Calculated properties

hydroxylated α-Al2O3(0001), with 15.3 bridging OH per nm², after replacing 5.1 OH per nm² by Cl, 1.37 nm² cell by r2SCAN+rVV10 (remark: a rebuilt layer, which a real surface needn't reach) → mean net atomic charge (Bader) before modification, surface Al that gains 1 added Cl neighbours 2.60 e, Q_Bader (mean, after modification) of surface Al bonded to 1 added Cl 2.58 e, average initial length of the Al–O back bonds left unbroken by the modification, for surface Al atoms that bond to 1 added Cl 1.892 Å, mean bond distance from surface Al carrying 1 added Cl to its back-bonded O neighbours, intact bonds, after modification 1.851 Å
a rearranged form of amorphous SiO2 with OH, after replacing 2.8 OH per nm² by Cl, 1.45 nm² cell by r2SCAN+rVV10 (remark: a rebuilt layer, which a real surface needn't reach; one patch of a glass that a learned potential made) → mean Bader charge of lifted surface Si bonded to 1 Cl from the added atoms, before modification 3.36 e, mean net Bader charge after modification, lifted surface Si atoms bonded to 1 added Cl atoms 3.29 e, Si–O bond length before modification, averaged over the intact back bonds of raised surface Si bonded to 1 added Cl 1.623 Å, d_avg of uncleaved silicon–oxygen back bonds once the surface is modified (lifted surface Si carrying 1 added Cl) 1.620 Å
5.5 HCl per nm² adsorbed on hydroxylated wurtzite ZnO(0001) with 5.6 bridging OH per nm², 1.08 nm² surface cell by r2SCAN+rVV10 (remark: a rebuilt layer, which a real surface needn't reach; the polar slab has an unscreened field) → mean net atomic charge (Bader) before modification, surface Zn that gains 1 added Cl neighbours 1.30 e, Q_Bader (mean, after modification) of surface Zn bonded to 1 added Cl 1.25 e, average initial length of the Zn–O back bonds left unbroken by the modification, for surface Zn atoms that bond to 1 added Cl 1.972 Å, mean bond distance from surface Zn carrying 1 added Cl to its back-bonded O neighbours, intact bonds, after modification 1.981 Å
rearranged form of amorphous Si3N4 with F and NH, after replacing 2.6 N per nm² by 3 F each, 1.16 nm² surface cell by r2SCAN+rVV10 (remark: a rebuilt layer, which a real surface needn't reach; one patch of a glass that a learned potential made) → mean Bader charge of lifted surface Si bonded to 3 F from the added atoms, before modification 3.19 e, mean net Bader charge after modification, lifted surface Si atoms bonded to 3 added F atoms 3.35 e, Si–N bond length before modification, averaged over the intact back bonds of raised surface Si bonded to 3 added F 1.721 Å, d_avg of uncleaved silicon–nitrogen back bonds once the surface is modified (lifted surface Si carrying 3 added F) 1.702 Å
fluorinated monoclinic HfO2(001) carrying 7.6 μ-F per nm², after 3.8 HF per nm² have adsorbed, 1.05 nm² surface cell by r2SCAN+rVV10 (remark: the starting surface has a lower form) → mean net atomic charge (Bader) before modification, surface Hf that gains 1 added F neighbours 2.72 e, Q_Bader (mean, after modification) of surface Hf bonded to 1 added F 2.81 e, ⟨d⟩ before modification (intact back bonds to F and O, surface Hf receiving 1 added F) 2.071 Å, mean interatomic distance along the retained back-bonds between surface Hf bound to 1 newly introduced F and its F and O neighbours, following modification 2.149 Å
initially bare Al(100), after adsorbing 9.4 O per nm², 1.27 nm² cell by r2SCAN+rVV10 (remark: a rebuilt layer, which a real surface needn't reach) → mean net atomic charge (Bader) before modification, surface Al that gains 3 added O neighbours 0.00 e, Q_Bader (mean, after modification) of surface Al bonded to 3 added O 2.04 e, average initial length of the Al–Al back bonds left unbroken by the modification, for surface Al atoms that bond to 3 added O 2.834 Å, average length of the unbroken Al–Al back bonds after surface modification, for surface Al atoms with 3 added O attached 2.985 Å
initially clean Cu(110) after adsorption of 11.2 Br atoms per nm², 0.72 nm² surface cell by r2SCAN+rVV10 (remark: a rebuilt layer, which a real surface needn't reach) → mean Bader charge of lifted surface Cu bonded to 4 Br from the added atoms, before modification 0.00 e, mean net Bader charge after modification, lifted surface Cu atoms bonded to 4 added Br atoms 0.62 e
hydroxylated bixbyite In2O3(111), with 3.4 bridging OH per nm², after adsorbing 2.3 HCl per nm², 1.78 nm² cell by r2SCAN+rVV10 (remark: a rebuilt layer, which a real surface needn't reach) → mean net atomic charge (Bader) before modification, surface In that gains 1 added Cl neighbours 1.94 e, Q_Bader (mean, after modification) of surface In bonded to 1 added Cl 1.93 e, average initial length of the In–O back bonds left unbroken by the modification, for surface In atoms that bond to 1 added Cl 2.186 Å, mean bond distance from surface In carrying 1 added Cl to its back-bonded O neighbours, intact bonds, after modification 2.189 Å
a rearranged form of bare β-Ga2O3(010), after adsorbing 7.3 HCl per nm², 1.37 nm² cell by r2SCAN+rVV10 (remark: a rebuilt layer, which a real surface needn't reach) → mean Bader charge of lifted surface Ga bonded to 3 Cl from the added atoms, before modification 1.88 e, mean net Bader charge after modification, lifted surface Ga atoms bonded to 3 added Cl atoms 1.72 e, Ga–O bond length before modification, averaged over the intact back bonds of raised surface Ga bonded to 3 added Cl 1.829 Å, d_avg of uncleaved gallium–oxygen back bonds once the surface is modified (lifted surface Ga carrying 3 added Cl) 1.937 Å
Si(110), with one H on each top Si atom, after adsorbing 4.8 HF per nm², 1.25 nm² cell by r2SCAN+rVV10 (remark: a rebuilt layer, which a real surface needn't reach) → mean net atomic charge (Bader) before modification, surface Si that gains 1 added H neighbours -0.01 e, Q_Bader (mean, after modification) of surface Si bonded to 1 added H 0.71 e, average initial length of the Si–Si back bonds left unbroken by the modification, for surface Si atoms that bond to 1 added H 2.353 Å, average length of the unbroken Si–Si back bonds after surface modification, for surface Si atoms with 1 added H attached 2.340 Å
initially bare AlN(10-10), after adsorbing 13.0 F per nm², 0.93 nm² cell by r2SCAN+rVV10 (remark: a rebuilt layer, which a real surface needn't reach; not fully relaxed) → mean Bader charge of lifted surface Al bonded to 3 F from the added atoms, before modification 2.43 e, mean net Bader charge after modification, lifted surface Al atoms bonded to 3 added F atoms 2.59 e
initially bare amorphous InGaZnO4, after adsorbing 12.0 HBr per nm², 1.16 nm² cell by r2SCAN+rVV10 (remark: a rebuilt layer, which a real surface needn't reach; one patch of a glass that a learned potential made) → mean Bader charge of lifted surface In bonded to 3 Br from the added atoms, before modification 1.84 e, mean net Bader charge after modification, lifted surface In atoms bonded to 3 added Br atoms 1.67 e, In–O bond length before modification, averaged over the intact back bonds of raised surface In bonded to 3 added Br 2.291 Å, d_avg of uncleaved indium–oxygen back bonds once the surface is modified (lifted surface In carrying 3 added Br) 2.258 Å